First-principles data

Crystal  System  Functional  Remark  In, Ga and H hyperfine-induced ESR width (SD of the full spectrum about its centre) [mT]  RMS field spread σB of the whole In, Ga and H EPR hyperfine pattern about its center of gravity (largest single-nucleus contribution excluded) [mT]  Spin participation ratio (as a fraction of a cell of about 170 atoms)
InGaZnO4 (amorphous, low density, 4.75 g/cm³)  O vacancy holding one H (charge 0; as H on metal; the missing O was bonded to 1 In, 1 Ga and 1 Zn; nearest metals In at 1.7 Å, Zn at 2.2 Å, Zn at 3.2 Å, In at 3.4 Å and Ga at 3.4 Å)  r2SCAN  not checked against measurements; a learned potential made the glass; this form is never the stable one in HSE06  568.4  14.6  0.025